Calculated properties

Within r²SCAN ΔSCF on r²SCAN+rVV10 geometries, a surface Ru atom (bonded to H, O and 9 Ru; 1.1 Å below the adsorbate-free surface's top heavy atom; one of 2 alike) beside reacted AlH3(NMe3) (split into C3H11AlN (on O and Ru) and H (on Ru)) on Ru(0001) surface with a 1/4 ML p(2×2) oxygen adlayer in hcp hollow sites (adsorption density 0.99 nm⁻²) (remark: its lab check passed, but had no case like this; other products may be lower) is found to have a Ru 3d5/2 core-level binding energy relative to EF (calibrated against one experimental peak) of 279.98 eV, a Ru 3d5/2 chemical shift referenced to the substrate's own Ru 3d5/2 line of -0.02 eV, a ΔBE_initial(Ru 3d5/2) vs. substrate peak of 0.07 eV and a final-state (screening) contribution to the Ru 3d5/2 binding energy shift from the substrate line of -0.09 eV.
Within RPBE ΔSCF on r²SCAN+rVV10 geometries, a surface Ru atom (bonded to H, 6 Al and 4 Ru, and to Si of the adsorbate; 0.1 Å above the adsorbate-free surface's top heavy atom; one of 2 alike) beside reacted SiH3 (split into SiH (on Ru) and 2 × H (on Ru)) on bare RuAl(110) (coverage 1.00 per nm²) (remark: its lab check passed, but had no case like this; its calibration, in a metal, may not carry over; other products may be lower) is found to have a Ru 3d5/2 core-level binding energy relative to EF (calibrated against one experimental peak) of 279.08 eV.